compound & space group & case & method & remark & result \\
\hline
MnPd2PtNi4 & P4/mmm, #123 & - & AM05+SOC & - & magnetic moment per atom 0.8 μB/atom \\
La2FeGaC & P4/mmm, #123 & - & r2SCAN & - & magnetic moment per atom 0.3 μB/atom \\
CuAl6 & I4/mmm & - & OFR2 & - & DOS near EF (about ±0.2 eV) 0.350 states/eV per atom \\
Cs2CaClI3 & Immm, #71 & - & PET-OMat-S (machine-learned potential) & - & arithmetic mean of the Voigt and Reuss shear moduli 5.68 GPa; Young's modulus (Voigt–Reuss–Hill average) 14.74 GPa; νH 0.297; longitudinal sound velocity vl (polycrystalline) 2.349 km s⁻¹; speed of sound (shear waves, polycrystal) 1.262 km s⁻¹; Debye temperature from elastic constants 115.4 K \\
ordered Ba0.5Ca0.5HfO3 & Pmm2, #25 & - & HSE06@PBE & - & calculated Eg 5.4 eV \\
Hf6Co4Cu5Au & Amm2, #38 & -2.4% strain along [001], no Poisson relaxation & HSE06 & - & DOS near EF (about ±0.4 eV) 0.420 states/eV per atom; E(ε) − E(0) 6.566 meV atom⁻¹; uniaxial stress (tension positive) -5.564 GPa \\
RbMnBiCl6 & P312, #149 & - & r2SCAN & - & largest atomic spin magnetic moment 4.533 μB \\
Y2SiMoO8 & I-4, #82 & - & HSE06 & doubtful & hole effective mass mh* harmonically averaged over directions 3.749 mₑ \\
ordered Mg0.5Cd0.5MnTe2 & R3m, #160 & - & r2SCAN & not the ground state & elastic constant C33 63.72 GPa; elastic constant C44 11.50 GPa; largest atomic spin magnetic moment 4.619 μB; νH 0.353; longitudinal sound velocity vl (polycrystalline) 3.513 km s⁻¹; speed of sound (shear waves, polycrystal) 1.676 km s⁻¹ \\
Cr3Pd & Pm-3n, #223 & - & PBEsol & - & volume per atom 12 Å³ per atom \\
PdPtSe2O6 & P-1, #2 & uniaxial strain ∥ [001]: -2% & HSE06 & - & calculated smallest valence-to-conduction band gap at the same k-point 2.849 eV \\
PtPdSi & P4/nmm, #129 & - & r2SCAN & - & density ρ 12.09 g cm⁻³; nearest-neighbor distance averaged over all atoms 2.346 Å; lattice parameter a 3.819 Å; cell parameter along the c axis 6.206 Å; shortest distance between platinum and a neighbouring atom 2.462 Å \\